Calculated properties

near-interface C adatom dangling bond over second-layer C, 3 × Si back bonds, nitrided SiO2 on polar 4H-SiC, 0.5 Å into the amorphous SiO2 from interface 1, the Si face, (0001), of 4H-SiC against nitrided SiO2, total charge +1, reaction: C-H → bare C + H in a nearby bond by DFT-r2SCAN (remark: one path at one site in one model; a route with other bond changes is lower; the bonds that change differ from those named; an end point may not be fully relaxed; more than one step, with one saddle converged; the same calculation in HSE06 missed its lab check) -> energy of the transition state relative to the neutral passivated site alone and a hole at the valence edge of 4H-SiC 2.99 eV